Calculations on Ca2Pd6Ga (space group #12) with LDA yield a D(E) averaged from about 0.4 eV below to about 0.4 eV above EF of 0.402 states/eV per atom.
Calculations on a neutral arsenic vacancy in Na2ThAs2 (space group #164) (45-atom cell, chemical potentials of the pure elements) with r²SCAN+D4 yield an E_form of 4.20 eV.
Calculations on Mg2YPd4Al (space group #166) with rMS-RPBEl yield a calculated energy gap of 0.00 eV.
With r²SCAN, we obtain for an indium dopant on an aluminum site (14-fold site) in Fe4Al3Si (space group #123) (1 out of 12) (remark: doubtful: it includes the strain energy of another functional's geometry) an energy of substitution of 1.98 eV.
Calculations on La3RhIn3Sn2 (space group #189) with r²SCAN+SOC yield a D(E) averaged from about 0.2 eV below to about 0.2 eV above EF of 0.422 states/eV per atom.
With r²SCAN+rVV10, we obtain for a bismuth dopant on a silicon site in wurtzite-stannite Cu2MnSiSe4 (1 out of 4) a M_tot per cell of 19 μ_B and a largest single-site spin moment (m_max) of 4.370 μ_B.
With MACE-MPA-0 (machine-learned potential), we obtain for CoNi2 (space group #15) a Hill-averaged shear modulus GH of 111.9 GPa, a Young's modulus (Voigt–Reuss–Hill average) of 287.4 GPa, a ν (Hill average) of 0.284, a longitudinal sound speed in the polycrystalline material of 6.452 km s⁻¹, a vt (polycrystal) of 3.545 km s⁻¹ and a Debye temperature from elastic constants of 529.7 K.
Calculations on a neutral nickel-on-silicon antisite defect in orthorhombic TiNiSi (space group #62) (24-atom cell, chemical potentials of the pure elements) with PBEsol yield an E_form of 2.35 eV.
Calculations on CoNi4Cu5 (space group #12) with EAM (force field) yield a mean atomic volume of 11.4 Å³/atom.
Calculations on a (110) slab of MoCu5 (space group #123) (film 7.2 angstroms in thickness) with HSE06 yield a calculated energy gap of 0.00 eV.
With PBEsol, we obtain for a neutral nickel-on-aluminum antisite defect in Ni3Cu2Al (space group #147) (supercell size: 36 atoms) a D(E) averaged from about 0.4 eV below to about 0.4 eV above EF of 0.982 states/eV per atom, a DOS spin polarization near EF of -12.62 %, a M_tot per cell of 2.654 μ_B and a largest single-site spin moment (m_max) of 0.427 μ_B.
Calculations on the (11-20) surface of Ba2AgCu (space group R3m) (6.9 Å film) with AM05 yield a work function Φ of 1.67 eV.
Calculations on Sb substituting for Se (site 6 of 7) in Hf4Se7Te (space group P3m1) (1 in 21) with rev-vdW-DF2 yield a D(E) averaged from about 0.4 eV below to about 0.4 eV above EF of 0.222 states/eV per atom.
Calculations on Y substituting for La in LaPdZn (space group P31m) (1 in 9) with MACE-MPA-0 (machine-learned potential) yield an energy of substitution of -0.06 eV.
Calculations on MgZn2HgSSe3 (space group #6) with r²SCAN (remark: doubtful: it includes the strain energy of another functional's geometry) yield an E_f of -0.87 eV atom⁻¹.
With rMS-RPBEl, we obtain for a neutral aluminum vacancy in Hf2Cr3Al (space group #166) (24-atom cell, chemical potentials of the pure elements) (remark: doubtful: it includes the strain energy of another functional's geometry) an E_form of 3.71 eV.